Task: estimate the r2SCAN+rVV10 result for wurtzite AlN with Li on 12.5% of the cation sites and Ta on 12.5% of the cation sites (stress-free, one quasi-random Al36Li6Ta6N48 cell) (remark: the gap is narrow, which makes responses unsure).
Answer: static dielectric constant perpendicular to c at fixed strain 10.64 and ε_33^S (static) 18.68